DFT results

Task: estimate the r²SCAN result for a germanium–chlorine defect pair (Ge(Si)–Cl(i)) in elemental silicon-I (charge +1, C1 symmetry, atom: the defect's Cl, with 2 Si as neighbours) (remark: may depend on the cell's size and k-points).
Answer: Si–Cl–Si bond angle 135 deg